DFT results

[transition-state theory on rev-vdW-DF2//r2SCAN+rVV10] amorphous Al2O3 with 7.2 OH per nm², reaction O-H* + BCl3 → O-BCl2* + HCl, 1.11 nm² cell, gas at 10 Pa (remark: not checked against measurements; one patch of a glass that a learned potential made; other bonds change too; the slab has a lower form; with estimated vibrations): E_a,des of the gaseous product at 250 °C (Arrhenius) = 0.36 eV, log10 of the rate coefficient for desorption of the gaseous product in s⁻¹ at 250 °C = 11.9
[LAK on r2SCAN geometries] amorphous InGaZnO4, O atom (bonded to 1 In and 2 Ga; 3.09 Å from the defect) at interstitial H (charge -1; as H on metal; nearest metals Ga at 1.8 Å, In at 2.0 Å, Zn at 2.3 Å, Ga at 2.9 Å and In at 3.2 Å) (remark: such values missed their lab check; a learned potential made the glass; usually not the lowest form at this charge; includes a lasting rearrangement of the glass): C_Q(¹⁷O) = 3.64 MHz
[r2SCAN+rVV10] TiN (100) surface, bare before adsorption, with 22.4 × 10¹⁴ H atoms/cm² adsorbed, 0.71 nm² cell (remark: a rebuilt layer, which a real surface needn't reach; from a provisional projection): average ICOHP of the H-N bonds for added H coordinated to 1 N = -8.85 eV, ICOBI_avg (H–N) for added H with 1 H–N bonds = 0.84
[transition-state theory on r2SCAN+rVV10] a-Ta₂O₅ with an OH site density of 4.7 sites/nm², reaction [C5H7O2]* + Ru(EtCp)2 → EtCp* + [C5H7O2]Ru(EtCp)* (Ru(EtCp)2 = bis(ethylcyclopentadienyl)ruthenium) at a full inhibitor layer of acetylacetone (enol) (bound by Hacac + OH* → C5H7O2* + H2O; 3.1 per nm²), less one molecule per cell,, 1.27 nm² cell, gas at 10 Pa (remark: not checked against measurements; a lower path may exist; from a constrained structure, not a true saddle; one patch of a glass that a learned potential made; the constraint may raise the top; the product can fall back, so it assumes a further step that takes 1 s; the slab has a lower form; with estimated vibrations): common logarithm of the net per-site reaction rate in s⁻¹ at 150 °C, competition from other reactions ignored = -42.1, common logarithm of the net per-site reaction rate in s⁻¹ at 250 °C, competition from other reactions ignored = -34.6, common logarithm of the net per-site reaction rate in s⁻¹ at 350 °C, competition from other reactions ignored = -31.1
[a collision-limit estimate on ωB97M-V//PBE0-D3(BJ)] gas-phase reaction Ti(OMe)4(NHMe2) → Ti(OMe)4 + HNMe2 (remark: not checked against measurements): upper bound on log10(k∞/s⁻¹) at 200 °C = 12.3
[B2GP-PLYP-D3(BJ)//ωB97X-D3(BJ)] the gas-phase dissociation GeCl3(OiPr) → GeCl2(OiPr) + Cl (remark: not checked against measurements): bond cleavage energy at 0 K = 3.86 eV
[r2SCAN+rVV10] short-circuited capacitor of tetragonal P4mm KNbO₃(001) with Ir-terminated IrAl(001) electrodes, 17 cation planes thick, ending in NbO2, CsCl-type IrAl strained to fit the film, abrupt single-domain model, at the interface that the polarization points away from (remark: not checked against measurements; the electrode is strained by up to 6.1%): distance between the film's outermost cation plane and the first electrode plane = 2.12 Å, buckling Δz of the first electrode plane = 0.00 Å, Bader charge per unit area of the electrode half nearer the interface = 0.13 e/nm², avg. Bader charge, outermost film O = -1.15 e, largest outward offset of the film's O from its terminal cation layer = 0.01 Å
[LDA] bilayer of H-MoSTe (S-Mo-Te from the bottom) on WSe2 midway between AbA BcB and AbA CaC stacking, sites lettered from the bottom, anions in capitals, strained to a common lattice (remark: not checked against measurements): energy relative to AbA BcB stacking = 28.67 meV per unit cell, vertical distance between the nearest atomic planes of adjacent layers = 3.054 Å, potential step (top vacuum minus bottom vacuum) = 1290.9 mV
[r2SCAN+rVV10] amorphous Si-O-C network in which 9% of the atoms are C and none are H (model stoichiometry Si₄₂C₁₀O₆₄), reaction Si-O + NH3 → Si-NH2 + H-O of one molecule with one Si-O bond, at one 1.67 Å bond picked for a low transition state, with the attacked Si bonded to 4 O, and the leaving O to 2 Si at an angle of 158° to the bond, in the product (remark: the glass is a bond-switching model): atoms-in-molecules (AIM) charge on the Si undergoing attack = 3.23 e, Bader charge q(O) of the leaving atom = -1.52 e, Bader charge q of the N from the incoming molecule = -1.59 e, q_Bader(transferred H) = 0.65 e
[r2SCAN on r2SCAN+rVV10 geometries] clean Ir(111), C atom (bonded to H and 2 C; one of 4 alike) of intact adsorbed MgCp2, coverage 0.98 per nm² (remark: partly dissociated, with a bond stretched by over 18%): Q_Bader of C (ground state) = -0.12 e, Bader atomic charge q(C) in the core-hole final state, hole charge counted = -1.26 e, change in adsorbate Bader electron population from the ground state to the core-hole state (overestimates electron transfer) = 0.71, range (max − min) of C 1s shifts over like atoms in the initial-state approximation = 0.07 eV
[HSE06] amorphous HfO₂ on an amorphous SiO₂ substrate (structural model 2), O atom (bonded to 4 Hf at 2.11 to 2.39 Å; 2.6 Å into the amorphous HfO2 from the interface) in a stack (remark: one small model of the interface): ground-state IAO charge of O = -0.83 e
[LDA] 5-layer stack of WSe2 in AbA BcB CbC BaB AbA stacking, sites lettered from the bottom, anions in capitals (remark: not checked against measurements): E_v vs. top-surface vacuum level = -5.105 eV, CB edge position vs. top vacuum level = -4.161 eV
[r2SCAN+rVV10] β-Si3N4(0001) with 6.0 OH and 6.0 NH per nm², reaction O-H* + MoO2Br2 → O-MoOBr2(OH)*, 1.50 nm² cell (remark: not checked against measurements; the slab has a lower form): final-state energy with products adsorbed, relative to reactants at infinite separation = -0.55 eV
[LDA] (111)-oriented SrTiO₃/CaHfO₃ perovskite superlattice, 1 and 1 cation planes in turn, stress-free, space group Pc, pseudocubic axes a ≤ b ≤ c (remark: not checked against measurements; omits the quantum motion that keeps real SrTiO3 non-polar): average polar shift of Ti in the a direction = 0.001 Å, b component of the average Ti polar displacement = 0.007 Å, mean Ti polar displacement ⟨u_c⟩ = 0.007 Å
[harmonic transition-state theory on r2SCAN+rVV10//rev-vdW-DF2] elementary step Si₂H₆* → SiH₃SiH₂* + H* on O-covered Ru(0001) with 11.8 preadsorbed O atoms per nm², 1.02 nm² cell (remark: the same calculation in rev-vdW-DF2 missed its lab check on clean surfaces' barriers; any barrier to entering the layer is left out): log10(s_r) at 300 °C, with s_r the reactive sticking coefficient without blocking by the layer = 0.0
[r2SCAN with a full core hole] amorphous Ga₂O₃, O atom (neighbours Ga at 1.85 Å (which has 5 O), Ga at 1.85 Å (5 O), Ga at 1.96 Å (5 O)), defect-free, quenched sample 2, 1 eV broadening, energy scale calibrated to ZnO's measured peak (remark: not checked against measurements; a learned potential made the glass): O K-edge absorption cross section at the 1st of 3 peaks = 1.06 Mb, O K-edge XAS peak cross-section (peak 2 of 3) = 0.79 Mb, O K-edge XAS peak height (absolute cross section, 3rd of 3 peaks) = 0.49 Mb
[DD-PBE0 on HSE06 geometries] AlN, Al-site P (PAl), charge +1, spin 1/2, about Cs symmetry, nucleus: Al with 4 N at 1.87 to 1.98 Å, 2.86 Å from the atom with the most spin, mean of 2 alike (remark: this charge is never the stable one): e²qQ/h of ²⁷Al = 4.99 MHz, spin-up minus spin-down electron count in the atom's Voronoi cell = 0.049 electrons
[r2SCAN+rVV10 on rescaled rev-vdW-DF2 geometries] substitutional Sb at the Pt site 4.0 Å below the Si-terminated PtSi(011) surface, axes b < a < c (remark: the same calculation in rev-vdW-DF2 missed its lab check on pure metals; metastable, as a structure with a displaced host atom lies lower): formation energy of substitutional Sb at the Pt site relative to SbH₃(g) − 3/2 H₂(g) and Pt(s) = 3.24 eV
[LAK on r2SCAN geometries] amorphous In-Ga-Zn oxide (In:Ga:Zn = 1:4:1), O atom (bonded to 1 In and 2 Ga; 2.68 Å from the defect) at an O vacancy (charge +2; the missing O was bonded to 1 In and 2 Ga; nearest metals Ga at 2.1 Å, Ga at 2.3 Å, Ga at 2.5 Å, In at 2.9 Å and Ga at 2.9 Å) (remark: such values missed their lab check; a learned potential made the glass): C_Q(¹⁷O) = 5.34 MHz
[ωB97M-V//ωB97X-D3(BJ)] gaseous Ru(allyl)2⁻, anion of: bis(allyl)ruthenium: lowest-energy spin multiplicity = 2
[ωB97X-D3(BJ)] Si(CH₃)₄ + BH₃ → SiH(CH₃)₃ + BH₂CH₃ (gas-phase ligand exchange): length of the newly formed Si–H bond in the first product = 1.49 Å, Si-H Mayer BO (bond formed, product 1) = 0.94, first product's Hirshfeld charge on silicon = 0.36 e, length of the newly formed B–C bond in the second product = 1.56 Å, Mayer bond order of the new B-C bond in the second product = 1.16, Hirshfeld charge at the B center of the second product = 0.18 e
[HSE06] bixbyite In₂O₃, Zn–vacancy defect pair (ZnIn–VIn), charge -1, spin 1/2, on the In site with 6 O at a mean 2.18 Å and the In site with 6 O at a mean 2.19 Å, about C1 symmetry, nucleus: In with 6 O at 2.14 to 2.35 Å, 3.21 Å from the atom with the most spin (remark: the isotropic part lacks core polarization): ¹¹⁵In hyperfine A-tensor eigenvalue with the smallest absolute value = -35.5 MHz, intermediate-magnitude principal value of the ¹¹⁵In hyperfine tensor = -36.8 MHz, largest-magnitude principal value of the ¹¹⁵In hyperfine tensor = -38.1 MHz
[DD-RSH-CAM] InAl7N8 in Cm, O on N's site, an ordered alloy, on the 4b site with 3 Al + 1 In neighbours at a mean 1.92 Å: nearest-neighbor O-Al distance (charge state 0) = 1.83 Å, off-center distance of the O dopant, charge state 0 = 0.28 Å, nearest-neighbor O-Al distance (charge state -1) = 1.75 Å, off-center distance of the O dopant, charge state -1 = 0.55 Å
[optB88-vdW//rev-vdW-DF2] the reaction Ti(CH3)Cl3* → Ti(CH3)Cl2* + Cl* on Si-terminated C54-TiSi2(111) (remark: the same calculation in rev-vdW-DF2 missed its lab check): activation energy from the adsorbed reactant = 0.80 eV, transition-state energy referenced to the vapour-phase reactant = -0.34 eV
[r2SCAN+rVV10] a-SiO₂ terminated by OH at an areal density of 4.1 nm⁻², band of the Si-H stretch of SiH2 bonded to two O (2 modes per cell) at the reacting site after the step O-H* + O-SiH3* → (O)2SiH2* + H2 (earlier: SiH3(NiPr2) binds at O-H and loses NiPr2 as HNiPr2), 1.5 nm² cell (remark: not checked against measurements; one small patch, and a learned potential made the glass; the product may have lower forms): per-cell infrared absorption intensity for light polarized normal to the surface = 75 km/mol
[PBE0-D3(BJ)//ωB97X-D3(BJ)] gas-phase ion-pair formation e⁻ + GeMe(NH2)2 → Ge(NH2)2⁺ + CH3⁻ + e⁻ (remark: not checked against measurements): thermochemical reaction threshold ΔE(0 K) = 9.71 eV
[r2SCAN+rVV10] adsorbed SiH₄ on a bare monoclinic HfO₂ (001) surface, coverage 0.95 per nm², intact (remark: the surface is metastable, as it has a lower form; at best metastable, as a reacted form is lower in r2SCAN+rVV10; a bond of the surface opens): sum of the net atomic Bader charges over the adsorbate = 0.22 e, vacuum level shift upon adsorption = -0.10 eV
[r2SCAN ΔSCF on r2SCAN+rVV10 geometries] clean RuAl(110) slab, surface Ru atom (bonded to H, 6 Al and 4 Ru, and to 2 Si of the adsorbate; 0.2 Å above the adsorbate-free surface's top heavy atom) beside reacted trisilylamine (split into H4NSi3 (on Al and Ru) and 5 × H (on Ru)), coverage 1.00 per nm² (remark: its lab check passed, but had no case like this; its calibration, in a metal, may not carry over; other products may be lower): Ru 3d5/2 core-electron binding energy (CEBE) from E_F on a scale anchored to one measured line = 279.22 eV
[r2SCAN+rVV10//rev-vdW-DF2] the reaction SiH3Cl* → SiH3* + Cl* on Si-terminated tetragonal MoSi2(112) precovered with 12.1 O per nm², 1.24 nm² cell (remark: the same calculation in rev-vdW-DF2 missed its lab check on clean surfaces' barriers; the layer has a lower arrangement that the search missed; the surface itself rearranges; may include a further rebuilding of the surface; it binds differently on the clean surface): difference in gas-referenced transition-state energy between the covered and clean surfaces (covered − clean) = 0.70 eV
[HSE06 ΔSCF] HfO₂/SiO₂/(110) Si heterostructure, Hf atom (bonded to 6 O at 1.97 to 2.26 Å; bonded to the added O; 0.3 Å into the amorphous SiO2 from the SiO2/HfO2 interface nearest the channel's lower face) at interstitial O (charge -2; 0.8 Å into the amorphous HfO2 from the SiO2/HfO2 interface nearest the channel's lower face) in a stack (remark: atoms' shifts narrowly missed their lab check; one small model of the interface; includes a wider rearrangement of the stack; a final state kept from drawing electrons into an empty level; the frozen core made Hf's shifts 21% too large in test molecules; includes this model's interface dipole): Hf 4f BE shift (reference: mean peak position inside the amorphous HfO₂, defect absent) = -0.30 eV
[CCSD(T)//ωB97X-D3(BJ)] the gas-phase dissociative ionization e⁻ + GaH(PH3) → GaH + PH3⁺ + 2 e⁻ (remark: not checked against measurements): thermochemical reaction threshold ΔE(0 K) = 9.99 eV
[RPBE + transition-state theory with a kT/h prefactor] three-coordinated Si defect (2 × N, 1 × O neighbors) near the interface of Si(001) with Si₂N₂O, 3.4 Å into the amorphous Si2N2O from interface 2, total charge 0, reaction: Si-H + H2O → Si-OH + H2 (remark: one path at one site in one model; not checked against measurements): log10 of the forward rate constant (s⁻¹) from the ZPE-corrected barrier at 125 °C = -7.4, log10 of the forward rate constant (s⁻¹) from the ZPE-corrected barrier at 400 °C = 1.1, log10 of the ZPE-corrected reverse rate constant in s⁻¹ at 125 °C = -14.8, log10 of the ZPE-corrected reverse rate constant in s⁻¹ at 400 °C = -3.2